Computed values

Nb/Ta(110) (single adatom)
functional: DFT-PBEsol
remark: the same calculation in r2SCAN+rVV10 missed its lab check on metal adatoms; functionals disagree on its spin
adsorption energy referenced to the isolated gas-phase atom (negative if bound): -6.549 eV

a single Pd adatom on monolayer 1T-ZrS2
functional: HSE06+D3(BJ)//r2SCAN+rVV10
remark: the same calculation in r2SCAN+rVV10 missed its lab check on metal adatoms
adsorption energy referenced to the isolated gas-phase atom (negative if bound): -3.537 eV

single silver adatom on ruthenium (0001) subjected to 1.5% in-plane biaxial compression
functional: RPBE
remark: the same calculation in r2SCAN+rVV10 missed its lab check on metal adatoms
adsorption energy referenced to the isolated gas-phase atom (negative if bound): -2.129 eV

Zn/Ni(100) (single adatom)
functional: RPBE
remark: the same calculation in r2SCAN+rVV10 missed its lab check on metal adatoms
adsorption energy referenced to the isolated gas-phase atom (negative if bound): -1.328 eV

single Co adatom on the Cu_0.75Au_0.25 top layer of Cu(100)
functional: RPBE
remark: the same calculation in r2SCAN+rVV10 missed its lab check on metal adatoms; the added element's arrangement is assumed
adsorption energy referenced to the isolated gas-phase atom (negative if bound): -2.517 eV

a single Ge adatom on 4H-SiC(0001), with one H on each top Si atom
functional: rev-vdW-DF2
remark: not checked against measurements; the adatom is metastable, as it's lower once it enters or rearranges the surface; it has partly or wholly broken a bond of the surface
adsorption energy referenced to the isolated gas-phase atom (negative if bound): -1.604 eV

single Mo adatom on the Al_0.75Si_0.25 top layer of Al(111)
functional: r2SCAN+rVV10
remark: this method missed its lab check on metal adatoms; the adatom is metastable, as it's lower once it enters or rearranges the surface; the added element's arrangement is assumed
adsorption energy referenced to the isolated gas-phase atom (negative if bound): -3.663 eV

Pd/Pt(100) (single adatom)
functional: RPBE
remark: the same calculation in r2SCAN+rVV10 missed its lab check on metal adatoms
adsorption energy referenced to the isolated gas-phase atom (negative if bound): -3.185 eV

individual In adatom on a bare (-111)-oriented monoclinic ZrO2 substrate
functional: DFT-PBEsol
remark: the same calculation in r2SCAN+rVV10 missed its lab check on metal adatoms
adsorption energy referenced to the isolated gas-phase atom (negative if bound): -1.467 eV

a single Ni adatom on Hf(0001)
functional: RPBE
remark: the same calculation in r2SCAN+rVV10 missed its lab check on metal adatoms; the slab's magnetism may be an artefact
adsorption energy referenced to the isolated gas-phase atom (negative if bound): -4.577 eV

Pt/Rh(111) (single adatom)
functional: RPBE
remark: the same calculation in r2SCAN+rVV10 missed its lab check on metal adatoms
adsorption energy referenced to the isolated gas-phase atom (negative if bound): -4.050 eV

single W adatom on the Mo_0.75Ir_0.25 top layer of Mo(110)
functional: r2SCAN+rVV10
remark: this method missed its lab check on metal adatoms; the added element's arrangement is assumed
adsorption energy referenced to the isolated gas-phase atom (negative if bound): -6.861 eV

a single Zn adatom on monolayer 1T-SnS2
functional: r2SCAN+rVV10
remark: this method missed its lab check on metal adatoms
adsorption energy referenced to the isolated gas-phase atom (negative if bound): -1.187 eV

single H adatom on clean InAs(110)
functional: rev-vdW-DF2
remark: not checked against measurements
adsorption energy referenced to the isolated gas-phase atom (negative if bound): -1.908 eV

P/W(110) (single adatom)
functional: RPBE
remark: not checked against measurements
adsorption energy referenced to the isolated gas-phase atom (negative if bound): -5.590 eV

Os on 1L 1T-HfS2 (one adsorbed atom)
functional: rev-vdW-DF2
remark: the same calculation in r2SCAN+rVV10 missed its lab check on metal adatoms
adsorption energy referenced to the isolated gas-phase atom (negative if bound): -5.228 eV

single Nb adatom on clean ZrN(100)
functional: rev-vdW-DF2
remark: the same calculation in r2SCAN+rVV10 missed its lab check on metal adatoms; the program warned about an electronic state
adsorption energy referenced to the isolated gas-phase atom (negative if bound): -4.340 eV

a single Ta adatom on diamond(111), with one H on each top C atom
functional: HSE06+D3(BJ)//r2SCAN+rVV10
remark: the same calculation in r2SCAN+rVV10 missed its lab check on metal adatoms
adsorption energy referenced to the isolated gas-phase atom (negative if bound): -0.494 eV

lone S adatom on Ti-terminated TiN(111) with nothing else adsorbed
functional: RPBE
remark: not checked against measurements; the program warned about an electronic state; the slab's magnetism may be an artefact
adsorption energy referenced to the isolated gas-phase atom (negative if bound): -6.272 eV

single Ni_ad on bare, dimerized Si(100) (buckled, p(2×2))
functional: r2SCAN+rVV10
remark: this method missed its lab check on metal adatoms; the adatom is metastable, as it's lower once it enters or rearranges the surface; it lies within the top layers, so is no ordinary adatom
adsorption energy referenced to the isolated gas-phase atom (negative if bound): -4.157 eV

a single Al adatom on bare β-Si3N4(0001)
functional: HSE06+D3(BJ)//r2SCAN+rVV10
remark: the same calculation in r2SCAN+rVV10 missed its lab check on metal adatoms; it lies within the top layers, so is no ordinary adatom; the surface is metastable, as it has a lower form
adsorption energy referenced to the isolated gas-phase atom (negative if bound): -5.096 eV

single Ge adatom on clean MgO(100)
functional: HSE06+D3(BJ)//r2SCAN+rVV10
remark: not checked against measurements; D3's coefficients switch near this geometry
adsorption energy referenced to the isolated gas-phase atom (negative if bound): -1.802 eV

S/Pd(100) (single adatom)
functional: DFT-PBEsol
remark: not checked against measurements
adsorption energy referenced to the isolated gas-phase atom (negative if bound): -6.320 eV

isolated Ru adatom on Ir(111) covered with 0.25 ML of Cl
functional: DFT-PBEsol
remark: the same calculation in r2SCAN+rVV10 missed its lab check on metal adatoms; the adatom is metastable, as it's lower once it enters or rearranges the surface; the added element's arrangement is assumed
adsorption energy referenced to the isolated gas-phase atom (negative if bound): -6.754 eV